{"formula": "short-circuited Rh/o-Hf0.5Zr0.5O2/Rh heterostructure (polar Pca2_1 phase, all layers (111)-oriented)", "case": "6 cation planes thick, ordered alloy, fcc Rh strained to fit the film, abrupt single-domain model, polarization counted from cubic fluorite, with 1/2 O removed for each outermost cation at its top interface, polarized away from the top interface", "xc": "r2SCAN+rVV10", "remark": "not checked against measurements; includes any change in the interface's reconstruction", "formation energy of the O-deficient interface from the stoichiometric one, referenced to O2 at 0 K without correction [eV per O removed]": 3.49}
{"formula": "CH3OH* → CH3O* + H* on Ir(111) precovered with 3.9 CO/nm²", "case": "surface cell area 1.03 nm²", "xc": "harmonic transition-state theory on r2SCAN+rVV10//rev-vdW-DF2", "remark": "the same calculation in rev-vdW-DF2 missed its lab check on clean surfaces' barriers", "log10 of the forward rate constant in s⁻¹ at 200 °C": 6.1, "log10 of the forward rate constant in s⁻¹ at 300 °C": 7.2, "log10 of the forward rate constant in s⁻¹ at 400 °C": 8.0, "log10 of the site-normalized backward rate constant in s⁻¹ at unit coverages, 300 °C": 8.8}
{"formula": "α-cristobalite SiO2(101) with a single-silanol density of 4.9 nm⁻²", "case": "band of the bend of CH bonded to two C and Hf (mixed with the C-C stretch of CH bonded to two C and Hf; the 4th highest in wavenumber of 6 such; 4 modes per cell) at the reacting site after the step O-H* + HfCp2Cl2 → O-Hf(C5H5)2Cl* + HCl, cell area 1.6 nm²", "xc": "rev-vdW-DF2", "remark": "such values missed their lab check in r2SCAN+rVV10; the product may have lower forms", "intensity-weighted harmonic frequency ΣI_iω_i/ΣI_i [cm-1]": 1010}
{"formula": "m-Hf0.5Zr0.5O2 (001) slab in vacuum (P21/c, 6 cation layers)", "case": "Hf and Zr in alternate planes, 2×1 cell, bare, doped with 1 Si for Hf per 53 Å² cell, dopants in the middle layers", "xc": "r2SCAN on r2SCAN+rVV10 geometries", "remark": "not checked against measurements; its sign can depend on which middle layer the dopants took", "change with doping in E_vac(high) − E_vac(low), with high and low denoting the faces as ranked before doping [eV]": -0.04}
{"formula": "monoclinic ZrO2", "sg": "P21/c", "case": "Cr on Zr's site, charge -2, spin 2, about C1 symmetry, nucleus: O with 3 Zr at 2.07 to 2.16 Å, 2.78 Å from the atom with the most spin", "xc": "DD-PBE0 on HSE06 geometries", "isotropic part of the ¹⁷O hyperfine tensor [MHz]": -4.48, "anisotropic part b of the ¹⁷O hyperfine interaction (A∥ = a_iso + 2b) [MHz]": -0.72, "¹⁷O CQ [MHz]": -0.69, "Voronoi spin population of the atom [electrons]": 0.021}
{"formula": "amorphous In-Ga-Zn oxide (In:Ga:Zn = 1:3:6)", "case": "Zn atom (bonded to 4 O; 3.70 Å from the defect) at an O vacancy with one H 2.5 Å away (charge -1; as H on metal; the missing O was bonded to 1 Ga and 2 Zn; the metals nearest to the vacant site are Zn at 1.3 Å, Ga at 1.7 Å, Ga at 2.8 Å, Zn at 2.9 Å and Zn at 3.4 Å)", "xc": "DFT (r2SCAN)", "remark": "such values missed their lab check; a learned potential made the glass; metals trap two of the electrons, and in HSE06 such forms are almost never as stable as charge +1", "⁶⁷Zn quadrupole coupling C_Q (eQV_zz/h) [MHz]": 31.7, "asymmetry parameter of the nuclear quadrupole interaction": 0.21}
{"formula": "gas-phase ligand exchange between WOF4 and SiH2I2 to form WOF3I and SiH2FI", "xc": "transition-state theory with Eckart tunneling on PW6B95-D3(BJ)//ωB97X-D3(BJ)", "remark": "not checked against measurements", "common logarithm of the high-pressure limiting rate coefficient in cm³ molecule⁻¹ s⁻¹ at 100 °C": -21.4, "common logarithm of the high-pressure limiting rate coefficient in cm³ molecule⁻¹ s⁻¹ at 200 °C": -20.0, "common logarithm of the high-pressure limiting rate coefficient in cm³ molecule⁻¹ s⁻¹ at 300 °C": -19.1, "common logarithm of the high-pressure limiting rate coefficient in cm³ molecule⁻¹ s⁻¹ at 400 °C": -18.4}
{"formula": "surface reaction HCOOH* → COOH* + H* over Ru(0001) at a chd coverage of 1.9 per nm²", "case": "1.59 nm² cell, chd: 1,3-cyclohexadiene", "xc": "RPBE//rev-vdW-DF2", "transition-state energy relative to the adsorbed reactant [eV]": 0.48, "Ea of the reverse step, with the products adsorbed apart as the reference [eV]": 1.16}
{"formula": "cubic Y2O3", "sg": "#206", "case": "Al_Y-F_O pair, charge -1, C1 symmetry, local vibrational mode: the 2nd highest of 2", "xc": "DFT (r2SCAN)", "remark": "its lab check passed, but had no case like this; the structure may be metastable in r2SCAN; may lie within the host's longitudinal optical band", "harmonic wavenumber [cm-1]": 655, "ω_harm (¹⁶O→¹⁸O, one O at 1.82 Å from defect Al) [cm-1]": 639}
{"formula": "the aqueous cleavage of the Ti-N bond of TiF3-NHTi(OH)3 (a cluster model of the oxidised surface of a nitride of Ti) by F⁻", "case": "3 further explicit waters, etchant at 1 mol/L, a path on which the metal first binds the new group", "xc": "PBE0-D3(BJ)/SMD//B3LYP-D4", "remark": "this method missed its lab check; the metal has fewer neighbors than in many solids, so may react far more easily than its film; the metal may hold too few waters; ωB97M-V's barriers on metals are below measured ones; forms with a further bridge, which can be much lower, were left out", "Gibbs energy of activation at 25 °C taken as the largest increase from the reactants or any preceding minimum [kJ/mol]": 22.6, "base-10 logarithm of the per-bond Eyring rate in s⁻¹ at 25 °C and an etchant concentration of 1 mol L⁻¹": 8.8}
{"formula": "alpha-Ge", "case": "Cd_Ge, most stable geometry for each charge state", "xc": "hybrid DFT (HSE06)", "lowest principal value of the defect elastic dipole, q = -1, Fermi energy at the valence-band maximum (expansion positive) [eV]": 0.4, "middle principal elastic dipole moment at charge -1, Fermi level at VBM (sign convention: positive expands the crystal) [eV]": 7.6, "P_max(q = -1, EF = E_VBM), largest eigenvalue of the elastic dipole tensor (positive = expansion) [eV]": 7.6}
{"formula": "the gas-phase dissociative ionization e⁻ + MoCl3(NMe2) → MoCl3 + NMe2⁺ (rearranged) + 2 e⁻", "xc": "PBE0-D3(BJ)//ωB97X-D3(BJ)", "remark": "not checked against measurements", "thermodynamic threshold energy at 0 K [eV]": 8.69}
{"formula": "rutile SnO2", "sg": "P42/mnm", "case": "Ge on Sn's site next to a vacancy of Sn, in the lowest form on its migration path", "xc": "hybrid DFT (HSE06)", "remark": "depends on the cell's size; a rival form or path lies close; not checked against measurements", "lowest principal value of the defect elastic dipole, q = -4, Fermi energy at the valence-band maximum (expansion positive) [eV]": 2.7, "middle principal elastic dipole moment at charge -4, Fermi level at VBM (sign convention: positive expands the crystal) [eV]": 3.3, "P_max(q = -4, EF = E_VBM), largest eigenvalue of the elastic dipole tensor (positive = expansion) [eV]": 4.3}
{"formula": "hydroxylated monoclinic HfO2(-111), with 2.3 terminal OH and 2.3 bridging OH per nm²", "case": "N atom (bonded to 2 C and Al, and to Hf of the surface; one of 2 alike) of intact adsorbed Al(NMe2)3, coverage 0.76 per nm²", "xc": "PBEsol ΔSCF on r2SCAN+rVV10 geometries", "remark": "not checked against measurements", "N 1s BE shift referenced to N with 2 C and one Al as bonded neighbours in Al(NMe2)3 vapour [eV]": -0.51}
{"formula": "interstitially incorporated H close to where the SiO2 film meets the Si(001) substrate in model 2", "case": "depth 1.1 Å in Si (interface 1), bonded to 2 Si in charge state +1 and to 1 Si in charge state -1", "xc": "HISS", "remark": "one site in one model; a metastable level in HSE06; includes a wider rearrangement of the stack; its depth differs with its charge; the same calculation in HSE06 missed its lab check", "ε(0/-1) − E_VBM, Si [eV]": 1.01}
{"formula": "amorphous In-Ga oxide (In:Ga = 2:1)", "case": "O atom (bonded to 3 In and 1 Ga; 3.96 Å from the defect) at interstitial H (charge -1; as a hydroxyl; nearest metals Ga at 2.4 Å, In at 2.5 Å, In at 2.7 Å, In at 2.9 Å and In at 3.0 Å)", "xc": "HSE06 on r2SCAN geometries", "remark": "such values missed their lab check; a learned potential made the glass; the structure isn't a minimum in HSE06; it may ionize in a larger cell; metals trap two of the electrons, and in HSE06 such forms are almost never as stable as charge +1", "¹⁷O quadrupole coupling constant (C_Q) [MHz]": 3.86}
{"formula": "tetragonal P42/nmc ZrO2 with Eu substituting 6.25% of the cation sites and charge-compensating vacancies on 1.56% of the O sites", "case": "unstressed, disorder represented by a single Zr30Eu2O63 quasirandom cell", "xc": "DFT-PBEsol", "remark": "not checked against measurements", "mean optical dielectric constant": 5.52}
{"formula": "ZnO", "sg": "#186", "case": "wurtzite phase, (0001) biaxial tension, equal in-plane strains, zero stress normal to the plane", "xc": "DFT (r2SCAN)", "ΔV/V0 at 6.5% biaxial strain [%]": 2.9, "ΔV/V0 at 7% biaxial strain [%]": -3.5, "ΔV/V0 at 8% biaxial strain [%]": -2.8}
{"formula": "a-Hf2Si2O5N2", "case": "reaction Hf-O + HBr → Hf-Br + H-O of one molecule with one Hf-O bond, lowest value found among bonds of this type", "xc": "r2SCAN+rVV10", "remark": "barely checked against measurements; a learned potential made the glass; probably about 0.2 eV too low, to judge by coupled cluster on molecules; the search is unsure in glasses with a metal; the molecule may have easier ways to react; the attacked bond doesn't fully break", "transition state energy ETS (referenced to the free gas and pristine glass) [eV]": 0.55}
{"formula": "NbP", "sg": "#109", "case": "freestanding (100) thin film (t = 1.84 nm), 11 atomic layers, in a competing spin state with moments of up to 0.33 μB that sum to 0.58 μB", "xc": "RPBE on rescaled r2SCAN geometries", "remark": "functionals differ widely on its moments", "energy per 44-atom cell relative to the nonmagnetic state [eV]": 0.005}
{"formula": "amorphous ZrO2 on an amorphous Al2O3 substrate", "case": "Al atom (bonded to 4 O at 1.74 to 1.81 Å; 2.8 Å from the defect's centre; 1.7 Å into the amorphous Al2O3 from the interface) at an O vacancy (charge 0; 0.9 Å into the amorphous Al2O3 from the interface) in a stack", "xc": "hybrid DFT (HSE06)", "remark": "one small model of the interface; includes a wider rearrangement of the stack", "IAO partial charge on Al in the ground state [e]": 1.32}
{"formula": "AlPd", "sg": "#198", "case": "N_i-V_Al pair", "xc": "DFT-PBEsol", "remark": "not checked against measurements", "formation energy relative to the most stable N site in the extreme Pd-rich limit, where a native defect has zero formation energy [eV]": 0.59, "formation energy relative to the most stable N site in the extreme Al-rich limit, where a native defect has zero formation energy [eV]": 2.43, "formation energy relative to the most stable N site, at the midpoint of the chemical potential range [eV]": 1.39}
{"formula": "cubic InP", "sg": "#216", "case": "Cd_In-O_P pair, most stable geometry for each charge state", "xc": "hybrid DFT (HSE06)", "relaxation volume in charge state 0 [Å^3]": -13.9, "strain derivative of the formation energy in charge state 0 under tensile biaxial strain in the (001) plane [meV/%]": 56, "strain derivative of the defect formation energy for uniaxial stress along [110] (tensile strain positive), charge state 0, minimum over defect orientations [meV/%]": 8, "rate of change of the formation energy with uniaxial-stress tensile strain along [110], q = 0, highest value over orientations [meV/%]": 47}
{"formula": "the reaction Si2H6* + Cl* → SiH3SiH2* + HCl* on Si-terminated Mo3Si(110) precovered with 8.9 Cl per nm²", "case": "1.35 nm² cell", "xc": "harmonic transition-state theory on optB88-vdW//rev-vdW-DF2", "remark": "the same calculation in rev-vdW-DF2 missed its lab check on clean surfaces' barriers; the layer rearranges into a higher form than its reference, and a lower one may exist; the barrier may be too high, as the path starts above the reactants' lowest state; the surface itself rearranges", "log10 of the site-normalized backward rate constant in s⁻¹ at unit coverages, 300 °C": 0.8}